Calculated properties

DFT (PBEsol) gives Ru_Co^0 (next to 9 Co and 3 Ni) in NiCo2Ru (P3m1) (36-atom supercell) an electronic DOS in a window of about ±0.4 eV centered on the Fermi energy of 1.267 states/eV per atom, a spin polarization near the Fermi level of -13.65 % and a largest local spin magnetic moment μ_spin of 1.720 Bohr magnetons.